First-principles data

compound; space group; case; functional; remark; metastable (-/2-) level relative to the valence band maximum [eV]
InGaZnO4; P2/m; Si on Ga's site next to a vacancy of Ga, an ordered alloy; PBE0; Si_Ga–v_Ga can rearrange into a lower defect; 1.76